Simulation summary

tetragonal GeSi$_5$ in I$\bar{4}$m2, #119 by PBEsol on HSE06 bands+SOC (remark: doubtful) → electron mobility at 300 K (along c) 1106 cm²/(V s), electron mobility at 300 K (along the stress) 1106 cm²/(V s)
1T-HfS$_2$, at 4.5 GPa by PBEsol on HSE06 bands+SOC (remark: doubtful) → electron mobility at 300 K (along c) 19.98 cm²/(V s)